crystal & case & method & remark & free energy difference at 25 °C between the two points that fix the ωB97M-V barrier (upper minus lower) [kJ/mol] \\
\hline
Si-H bond of Si(SiH3)F2-H, a cluster model of Si, cleaved in water by HF2⁻ with NH4⁺ & 3 further explicit waters, etchant at 1 mol/L, its parts already together, associative path & B3LYP-D4/C-PCM & this method missed its lab check & 52.3 \\